Simulation summary

Within LAK ΔSCF on r2SCAN geometries, the nearest metal to an H on metal at interstitial H (charge -1) in amorphous In-Ga-Zn oxide (In:Ga:Zn = 1:1:2) (remark: not checked against measurements; a learned potential made the glass; without the cell's charged background, about 0.2 eV higher per unit of positive charge; some sites include a lasting rearrangement of the glass; most sites probably have a lower form) is found to have a site-averaged Ga 2p CLS (5 Ga sites, site BE minus mean Ga BE in the defect-free film) of -0.12 eV, a lowest Ga 2p binding energy shift among 5 Ga sites with respect to the Ga average in the defect-free film of -0.36 eV, an Eb(Ga 2p, highest of 5 Ga sites) − Eb(Ga 2p, defect-free film mean) of 0.18 eV, a site-averaged Zn 2p CLS (14 Zn sites, site BE minus mean Zn BE in the defect-free film) of 0.04 eV, a lowest Zn 2p binding energy shift among 14 Zn sites with respect to the Zn average in the defect-free film of -0.19 eV and an Eb(Zn 2p, highest of 14 Zn sites) − Eb(Zn 2p, defect-free film mean) of 0.73 eV.
A Ga atom (with a share of the trapped electrons; neighbours O at 1.88, 1.90 and 1.92 Å; nearest metal In at 2.58 Å; 1.55 Å from the defect) at an O vacancy holding one H (charge -1; as H on metal; the missing O was bonded to 1 In and 3 Zn; nearest metals Ga at 1.5 Å, In at 1.8 Å, Zn at 2.5 Å, Zn at 2.6 Å and Zn at 3.3 Å) in amorphous phase of In-Ga-Zn-O with 1:1:4 cation stoichiometry was studied in LAK ΔSCF on r2SCAN geometries (remark: not checked against measurements; a learned potential made the glass; metals trap two of the electrons, and in HSE06 such forms are almost never as stable as charge +1; without the cell's charged background, about 0.2 eV higher per unit of positive charge), where its Ga 2p BE shift vs. mean Ga BE of the defect-free film equals -0.32 eV.
Within PBEsol ΔSCF on r2SCAN geometries, a Li atom occupying a Ga lattice site (Li_Ga) in GaAs (charge -2, atom: Ga with 4 As at 2.40 to 2.48 Å, 4.0 Å from the defect) (remark: such values missed their lab check, which had only other elements; one k-point can split like atoms by about 0.3 eV) is found to have a Ga 2p core-level binding energy shift from the defect-free crystal of -0.52 eV.
A metal with a share of the trapped electrons at an O vacancy holding one H (charge -1; with two electrons trapped on metals) in InGaZnO4 (amorphous, low density, 4.75 g/cm³) was studied in LAK ΔSCF on r2SCAN geometries (remark: not checked against measurements; a learned potential made the glass; without the cell's charged background, about 0.2 eV higher per unit of positive charge; some sites may ionize in a larger cell; some sites aren't minima in HSE06; most sites are probably less stable than at charge +1), where its site-averaged Ga 2p CLS (5 Ga sites, site BE minus mean Ga BE in the defect-free film) equals -0.69 eV, its lowest Ga 2p binding energy shift among 5 Ga sites with respect to the Ga average in the defect-free film equals -1.06 eV and its Eb(Ga 2p, highest of 5 Ga sites) − Eb(Ga 2p, defect-free film mean) equals -0.02 eV.
Within r2SCAN ΔSCF, a Ga atom (neighbours O at 1.79, 1.85, 1.90 and 1.93 Å; nearest metal Ga at 2.71 Å; 3.42 Å from the defect) at an O vacancy (charge +2; the missing O was bonded to 3 Ga; nearest metals Ga at 1.8 Å, Ga at 2.2 Å, Ga at 2.4 Å, Ga at 2.4 Å and Ga at 3.2 Å) in amorphous Ga2O3 (remark: not checked against measurements; a learned potential made the glass; includes a lasting rearrangement of the glass; without the cell's charged background, about 0.2 eV higher per unit of positive charge) is found to have a Ga 2p BE shift vs. mean Ga BE of the defect-free film of 0.39 eV.
Within r2SCAN ΔSCF on HSE06 geometries, a Ga atom (bonded to 4 O at 1.83 to 1.89 Å; 2.6 Å from the defect's centre; 0.8 Å into the amorphous InGaZnO4 from the interface) at an O vacancy with added 2 H (charge +4; 1.8 Å into the amorphous InGaZnO4 from the interface) in a stack of amorphous InGaZnO4 with an amorphous Al2O3 overlayer (remark: atoms' shifts narrowly missed their lab check; one small model of the interface; includes a wider rearrangement of the stack; atoms move off their sites; the passivant doesn't stay bonded at the defect; the defect has rebonded away from its first site) is found to have a Ga 2p binding energy shift relative to the average inside the defect-free amorphous InGaZnO4 of 1.02 eV.
Within PBEsol ΔSCF on HSE06 geometries, a Ga atom (bonded to 4 N at 1.89 to 2.20 Å; 2.0 Å from the defect's centre; 3.2 Å into the GaN from the interface at the N face (000-1) of GaN) at interstitial H (charge +1; 5.2 Å into the GaN from the interface at the N face (000-1) of GaN) in a stack of SiO2 on polar GaN surfaces (remark: atoms' shifts narrowly missed their lab check; one small model of the interface) is found to have a Ga 2p CLS vs. the mean BE in the defect-free GaN interior of 0.99 eV, a ΔE_init(Ga 2p) relative to the mean binding energy inside defect-free GaN of 1.03 eV and a core-hole relaxation part of the Ga 2p chemical shift with respect to the mean line inside the defect-free GaN of -0.04 eV.
A Ga atom (neighbours O at 1.87, 1.91, 1.95, 1.95 and 2.04 Å; nearest metal In at 2.99 Å; 2.52 Å from the defect) at interstitial H (charge +1; as a hydroxyl; nearest metals Ga at 2.4 Å, In at 2.5 Å, Ga at 2.5 Å, In at 2.6 Å and In at 3.3 Å) in amorphous In-Ga oxide (In:Ga = 3:1) was studied in HSE06 ΔSCF on r2SCAN geometries (remark: not checked against measurements; a learned potential made the glass; without the cell's charged background, about 0.2 eV higher per unit of positive charge), where its Ga 2p BE shift vs. mean Ga BE of the defect-free film equals 0.01 eV.
Hf on Ga's site in wurtzite GaN (P63mc) (charge +1, atom: Ga with 4 N at 1.94 to 1.97 Å, 3.3 Å from the defect) was studied in PBEsol ΔSCF on r2SCAN geometries (remark: such values missed their lab check, which had only other elements), where its Ga 2p core-level binding energy shift from the defect-free crystal equals 0.45 eV.
A Ga atom (with a share of the trapped electrons; neighbours O at 1.85, 1.88 and 1.98 Å; nearest metal Ga at 2.40 Å; 5.26 Å from the defect) at interstitial H (charge -1; as a hydroxyl; nearest metals Zn at 2.6 Å, In at 2.6 Å, In at 2.7 Å, Ga at 3.0 Å and Ga at 3.1 Å) in amorphous In-Ga-Zn oxide (In:Ga:Zn = 1:3:2) was studied in LAK ΔSCF on r2SCAN geometries (remark: not checked against measurements; a learned potential made the glass; metals trap two of the electrons, and in HSE06 such forms are almost never as stable as charge +1; without the cell's charged background, about 0.2 eV higher per unit of positive charge), where its Ga 2p BE shift vs. mean Ga BE of the defect-free film equals -0.53 eV.
A Ga atom (bonded to 3 As at 2.37 to 2.42 Å; 3.3 Å from the defect's centre; 3.9 Å into the In0.5Ga0.5As from the interface) at an As vacancy (charge +3; 1.9 Å into the In0.5Ga0.5As from the interface) in a stack of Al2O3/cation-terminated In0.5Ga0.5As(001) was studied in HSE06 ΔSCF (remark: atoms' shifts narrowly missed their lab check; one small model of the interface; the alloy is an ordered stand-in; includes a wider rearrangement of the stack; a bond of the stack has broken), where its Ga 2p binding energy shift with respect to the same atom without the defect equals 1.02 eV.
Within r2SCAN ΔSCF, the Ga-Sb pair (Ga_Sn–Sb_Sn) in rutile SnO2 (P42/mnm) (charge 0, atom: Ga with 6 O at 1.99 to 2.08 Å, part of the defect) (remark: such values missed their lab check, which had only other elements) is found to have a Ga 2p core-level shift with respect to Ga_Sn in the -1 charge state of 0.54 eV, an initial-state contribution to the Ga 2p core-level shift relative to substitutional Ga on the Sn site in charge state -1 of 0.55 eV and a final-state contribution to the Ga 2p core-level shift relative to Ga on the Sn site in charge state -1 of -0.01 eV.
Within HSE06 ΔSCF on r2SCAN geometries, a Ga atom (neighbours O at 1.84, 1.86, 1.99, 2.01 and 2.11 Å; nearest metal Ga at 2.83 Å; 3.4 Å from the defect) at interstitial H (charge +1; as a hydroxyl; nearest metals Ga at 2.4 Å, Ga at 2.6 Å, Ga at 2.6 Å, Ga at 2.8 Å and Ga at 3.4 Å) in amorphous ternary oxide containing gallium and zinc in a mole ratio of 5 to 1 (remark: not checked against measurements; a learned potential made the glass; includes a lasting rearrangement of the glass; without the cell's charged background, about 0.2 eV higher per unit of positive charge) is found to have a Ga 2p BE shift vs. mean Ga BE of the defect-free film of 0.00 eV.
Within LAK ΔSCF on r2SCAN geometries, a random atom in amorphous phase of In-Ga-Zn-O with 1:2:1 cation stoichiometry (no defects introduced) (remark: not checked against measurements; a learned potential made the glass) is found to have an average Ga 2p binding energy shift of 8 sites with respect to the Ga average in the defect-free film of 0.09 eV, a lowest Ga 2p core-level shift among 8 sites, relative to the mean Ga 2p binding energy of the defect-free film of -0.05 eV, a maximum ΔEB(Ga 2p) over 8 sites, referenced to the mean for Ga in the defect-free film of 0.35 eV, a 1σ of the Ga 2p CLS (N = 8 sites) of 0.16 eV, an average In 3d binding energy shift of 8 sites with respect to the In average in the defect-free film of 0.05 eV and a lowest In 3d core-level shift among 8 sites, relative to the mean In 3d binding energy of the defect-free film of -0.56 eV.
Within LAK ΔSCF on r2SCAN geometries, a Ga atom (neighbours O at 1.77, 1.85, 1.87 and 1.89 Å; nearest metal Zn at 2.78 Å; 3.78 Å from the defect) at interstitial H (charge +1; as a hydroxyl; nearest metals In at 2.4 Å, In at 2.6 Å, Ga at 2.6 Å, Ga at 2.6 Å and Zn at 2.7 Å) in amorphous phase of In-Ga-Zn-O with 3:2:1 cation stoichiometry (remark: not checked against measurements; a learned potential made the glass; without the cell's charged background, about 0.2 eV higher per unit of positive charge) is found to have a Ga 2p BE shift vs. mean Ga BE of the defect-free film of 0.32 eV.
Within HSE06 ΔSCF on r2SCAN geometries, a Ga atom (with a share of the trapped electrons; neighbours O at 1.85, 1.88 and 2.08 Å; nearest metal In at 2.65 Å; 3.49 Å from the defect) at interstitial H (charge -1; as a hydroxyl; nearest metals Ga at 2.4 Å, In at 2.4 Å, Ga at 2.6 Å, Ga at 2.7 Å and Ga at 3.3 Å) in amorphous phase of In-Ga-Zn-O with 1:4:1 cation stoichiometry (remark: not checked against measurements; a learned potential made the glass; metals trap two of the electrons, and in HSE06 such forms are almost never as stable as charge +1; includes a lasting rearrangement of the glass; without the cell's charged background, about 0.2 eV higher per unit of positive charge) is found to have a Ga 2p BE shift vs. mean Ga BE of the defect-free film of -0.76 eV.